First-principles data

## α-cristobalite SiO2(101) with 4.9 Cl per nm², one impact of a neutral 25 eV Ar atom, incident along the normal, on a line that passes 1.52 Å from Cl 1.5 Å above the top and 1.48 Å from Si 0.5 Å below the top, slab at 0 K
r2SCAN molecular dynamics results
remark: one trajectory, not a mean
Ar projectile depth at deepest penetration (from the topmost host atom, positive downward): 2.97 Å
r_min(projectile–Cl) over the trajectory: 1.95 Å
r_min(projectile–O) over the trajectory: 2.07 Å
r_min(projectile–Si) over the trajectory: 2.22 Å
maximum Si recoil energy in the slab: 1.45 eV
maximum O recoil energy in the slab: 2.20 eV

## AlN(0001), with NH2 on three in four of the top Al atoms and NH3 on the rest, one impact of a neutral 25 eV Ar atom, incident along the normal, aimed at a point 0.1 Å from the highest Al atom, on a line that passes 0.75 Å from H 0.6 Å above the top and 0.90 Å from H 0.5 Å above the top, slab at 0 K
r2SCAN molecular dynamics results
remark: one trajectory, not a mean
Ar projectile depth at deepest penetration (from the topmost host atom, positive downward): -0.23 Å
r_min(projectile–Al) over the trajectory: 3.10 Å
r_min(projectile–H) over the trajectory: 1.71 Å
r_min(projectile–N) over the trajectory: 1.76 Å